{"formula": "Al(CH3CH(CH2)CH3)2(2,4-pentanedionate) adsorbed on a (110)-oriented RuAl substrate with a mixed Al/Ru terminating layer", "case": "acac: acetylacetonate", "xc": "rev-vdW-DF2", "remark": "this method missed its lab check on binding energies", "adsorption free energy in the harmonic approximation at 200 °C and 10 Pa [eV]": -0.85, "adsorption free energy in the harmonic approximation at 300 °C and 10 Pa [eV]": -0.48, "adsorption free energy in the harmonic approximation at 400 °C and 10 Pa [eV]": -0.11}
{"formula": "Al(iPr-amd)I2 adsorbed on Al-terminated θ-CuAl2(001)", "case": "iPr-amd: N,N'-diisopropylacetamidinate", "xc": "rev-vdW-DF2", "remark": "this method missed its lab check on binding energies; some starts fell apart, so it may be short-lived", "adsorption free energy in the harmonic approximation at 200 °C and 10 Pa [eV]": 0.30}
{"formula": "Al(N(CH3)2)2(dmap) adsorbed on Al-terminated Ni2Al3(10-11)", "case": "dmap: 1-dimethylamino-2-propoxide", "xc": "rev-vdW-DF2", "remark": "this method missed its lab check on binding energies", "adsorption free energy in the harmonic approximation at 200 °C and 10 Pa [eV]": -1.39, "adsorption free energy in the harmonic approximation at 300 °C and 10 Pa [eV]": -1.05, "adsorption free energy in the harmonic approximation at 400 °C and 10 Pa [eV]": -0.72}
{"formula": "AlH3(N(CH3)3)(ads) on Pt(111)", "xc": "rev-vdW-DF2", "remark": "this method missed its lab check on binding energies", "adsorption free energy in the harmonic approximation at 200 °C and 10 Pa [eV]": 0.61, "adsorption free energy in the harmonic approximation at 300 °C and 10 Pa [eV]": 0.84, "adsorption free energy in the harmonic approximation at 400 °C and 10 Pa [eV]": 1.07}
{"formula": "BH2OC(CH3)(CHC(CH3)(O))(ads) on Rh(100)", "xc": "optB88-vdW//rev-vdW-DF2", "remark": "the same calculation in rev-vdW-DF2 missed its lab check on binding energies; a lower, chelated state may have been missed; some starts fell apart, so it may be short-lived", "adsorption free energy in the harmonic approximation at 200 °C and 10 Pa [eV]": -0.76, "adsorption free energy in the harmonic approximation at 300 °C and 10 Pa [eV]": -0.46, "adsorption free energy in the harmonic approximation at 400 °C and 10 Pa [eV]": -0.17}
{"formula": "adsorbed CH2CCHCCH on Al-terminated NiAl(100)", "xc": "rev-vdW-DF2", "remark": "this method missed its lab check on binding energies", "adsorption free energy in the harmonic approximation at 200 °C and 10 Pa [eV]": -3.01, "adsorption free energy in the harmonic approximation at 300 °C and 10 Pa [eV]": -2.68, "adsorption free energy in the harmonic approximation at 400 °C and 10 Pa [eV]": -2.36}
{"formula": "Hf(N(CH3)2)3Cp(ads) on hafnium/nitrogen-terminated HfN(100)", "xc": "r2SCAN+rVV10//rev-vdW-DF2", "remark": "the same calculation in rev-vdW-DF2 missed its lab check on binding energies; some starts fell apart, so it may be short-lived", "adsorption free energy in the harmonic approximation at 200 °C and 10 Pa [eV]": -1.13, "adsorption free energy in the harmonic approximation at 300 °C and 10 Pa [eV]": -0.75, "adsorption free energy in the harmonic approximation at 400 °C and 10 Pa [eV]": -0.37}